Computed values

| Compound | System | Theory | Remark | Thermochemical reaction threshold ΔE(0 K) [eV] |
|---|---|---|---|---|
| dissociative electron attachment to gas-phase MoBr₂(CO)₄ yielding Br⁻ and MoBr(CO)₄ | - | PBE0-D3(BJ)//ωB97X-D3(BJ) | not checked against measurements | -0.72 |
| gas-phase DEA reaction SOF + e⁻ → SO⁻ + F | - | ωB97M-V//ωB97X-D3(BJ) | not checked against measurements | 2.59 |
| the gas-phase dissociative ionization e⁻ + Ca(OH) → Ca + OH⁺ + 2 e⁻ | - | PBE0-D3(BJ)//ωB97X-D3(BJ) | not checked against measurements | 17.04 |
| gas-phase DEA reaction IF₅ + e⁻ → IF₄⁻ + F | - | CCSD(T)//ωB97X-D3(BJ) | not checked against measurements | -0.78 |
| gas-phase dissociative electron attachment e⁻ + SiF3(dmp) → SiF3 + dmp⁻ | dmp: 3-dimethylaminopropyl | PBE0-D3(BJ)//ωB97X-D3(BJ) | not checked against measurements | 4.34 |
| gas-phase dissociative ionization e⁻ + TaEtCl2 → TaCl2⁺ + C2H5 + 2 e⁻ | - | CCSD(T)//ωB97X-D3(BJ) | not checked against measurements; a ground state's spin is unsure | 10.64 |
| gas-phase electron-impact dissociative ionization FeH₂(CO)₄ + e⁻ → H⁺ + FeH(CO)₄ + 2e⁻ | - | B2GP-PLYP-D3(BJ)//ωB97X-D3(BJ) | not checked against measurements | 16.25 |
| gas-phase dissociative electron attachment e⁻ + SiCl2(NCMe) → SiCl2⁻ + MeCN | NCMe: acetonitrile | B2GP-PLYP-D3(BJ)//ωB97X-D3(BJ) | not checked against measurements | -0.71 |
| gas-phase dissociative ionization e⁻ + MoO2Cl(NMe2) → MoO2Cl⁺ + NMe2 + 2 e⁻ | - | PBE0-D3(BJ)//ωB97X-D3(BJ) | not checked against measurements | 12.96 |
| gas-phase ion-pair formation e⁻ + Ga(tBu)3 → Ga(tBu)2⁻ + tBu⁺ + e⁻ | - | ωB97M-V//ωB97X-D3(BJ) | not checked against measurements | 7.99 |
| gas-phase dissociative electron attachment e⁻ + SnMe3(tBu) → SnMe2(tBu)⁻ + CH3 | - | B2GP-PLYP-D3(BJ)//ωB97X-D3(BJ) | not checked against measurements | 1.24 |
| gas-phase dissociative electron attachment e⁻ + ZnMe2(PH3) → ZnMe(PH3) + CH3⁻ | - | r²SCAN-D4//ωB97X-D3(BJ) | not checked against measurements | 3.01 |
| gas-phase dissociative electron attachment e⁻ + BEt2 → BEt + C2H5⁻ | - | CCSD(T)//ωB97X-D3(BJ) | not checked against measurements | 3.19 |
| gas-phase dissociative electron attachment e⁻ + Hf(vinyl)(OMe)3 → Hf(vinyl)(OMe)2⁻ + OCH3 | - | PBE0-D3(BJ)//ωB97X-D3(BJ) | not checked against measurements | 4.86 |
| gas-phase electron-impact dissociative ionization SnH₂I + e⁻ → I⁺ + SnH₂ + 2e⁻ | - | PBE0-D3(BJ)//ωB97X-D3(BJ) | not checked against measurements | 12.22 |
| reaction HfH₄(g) + e⁻ → HfH₃⁺(g) + H(g) + 2e⁻ | - | PBE0-D3(BJ)//ωB97X-D3(BJ) | not checked against measurements | 10.58 |
| gas-phase dissociative ionization e⁻ + AlF3(NCMe) → AlF2(NCMe) + F⁺ + 2 e⁻ | NCMe: acetonitrile | CCSD(T)//ωB97X-D3(BJ) | not checked against measurements | 24.54 |
| gas-phase DEA reaction CHClBr + e⁻ → CHBr⁻ + Cl | - | r²SCAN-D4//ωB97X-D3(BJ) | not checked against measurements | 2.27 |
| the gas-phase dissociative ionization e⁻ + SbH2(vinyl) → SbH(vinyl)⁺ + H + 2 e⁻ | - | r²SCAN-D4//ωB97X-D3(BJ) | not checked against measurements | 10.52 |
| electron-induced heterolytic cleavage of gas-phase Ni(O₂CH) into the Ni cation and the O₂CH anion | - | r²SCAN-D4//ωB97X-D3(BJ) | not checked against measurements | 8.90 |
| the gas-phase dissociative electron attachment e⁻ + SnCl3(dmae) → SnCl3⁻ + dmae | dmae: 2-dimethylaminoethoxo | r²SCAN-D4//ωB97X-D3(BJ) | not checked against measurements | -0.69 |
| reaction Mo(SiH₃)F₅(g) + e⁻ → MoF₅⁻(g) + SiH₃(g) | - | B2GP-PLYP-D3(BJ)//ωB97X-D3(BJ) | not checked against measurements | -2.24 |
| the gas-phase dissociative electron attachment e⁻ + PH2(SMe) → PH(SMe)⁻ + H | - | r²SCAN-D4//ωB97X-D3(BJ) | not checked against measurements | 1.79 |
| gas-phase electron-impact dissociative ionization CF₄ + e⁻ → F⁺ + CF₃ + 2e⁻ | - | ωB97M-V//ωB97X-D3(BJ) | - | 23.03 |